DFT results

Q: What does r²SCAN give for Lu$_{2}$O$_{4}$S$_{3}$Y$_{2}$ (Amm2)?
A: The CBM effective mass is 0.37 mₑ.

Q: What does rev-vdW-DF2 give for the (110) facet of C$_{3}$Hf$_{2}$V (I4/mmm) (4.5 Å film)?
A: The work function is 3.6 eV.

Task: estimate the r2SCAN+SOC result for CuGe$_{2}$Ta (P4/nmm).
Answer: electronic DOS in a window of about ±0.4 eV centered on the Fermi energy 0.246 states/eV per atom

Task: estimate the vdW-DF-cx result for the (110) facet of H$_{6}$PtSr$_{2}$ (Cmce) (7.7 Å film).
Answer: calculated minimum direct band gap 2.209 eV

Q: What does PET-OMAD-S (machine-learned potential) give for the (110) surface of Y2PtAg (P4/mmm) (9.9 Å film)?
A: The E$_{surf}$ is 0.9 J m⁻².

Task: estimate the PET-OMat-S (machine-learned potential) result for CrMn$_{2}$Ni (Fm$\bar{3}$m).
Answer: G$_{VRH}$ 47.97 GPa, polycrystalline Young's modulus (Hill) 128.9 GPa, C$_{11}$ 159.1 GPa, C$_{12}$ 126.3 GPa, C$_{44}$ 94.62 GPa and Poisson's ratio (Voigt–Reuss–Hill average) 0.344

Task: estimate the HSE result for the (110) facet of ordered YGa$_{0.2}$Al$_{0.8}$ (P4/mmm) (10.1 Å film).
Answer: calculated bandgap energy 0.0 eV

Task: estimate the r²SCAN result for the (100) surface of Ni4ZnAl (C2/m) (7.6 Å film).
Answer: average distance from each atom to its closest neighbor 2.398 Å, film thickness t from the outermost nuclear positions 6.085 Å and minimum atomic pair distance r$_{min}$ 2.345 Å

Task: estimate the r2SCAN+D3(BJ) result for In substituting for Mg in MgV2O6 (C2/c) (1 in 4).
Answer: ΔE$_{sub}$ 3.3 eV

Task: estimate the PBE0-1/3 result for a Ge atom occupying a Sn lattice site (site 2 of 3) in ordered Sn$_{0.4}$Si$_{0.6}$ (I$\bar{4}$m2) (1 in 12).
Answer: calculated largest gap near E$_{F}$ 1.622 eV and calculated E$_{gap}$ (HOMO-LUMO) 1.622 eV

Task: estimate the BLYP result for the (010) surface of Pb3S2Te (C2/c) (13.0 Å film).
Answer: electron affinity 3.5 eV

Q: What does GGA-PBEsol give for the (010) facet of LaOSe$_{2}$V (C2/m) (5.8 Å film)?
A: The calculated bandgap energy is 0.0 eV.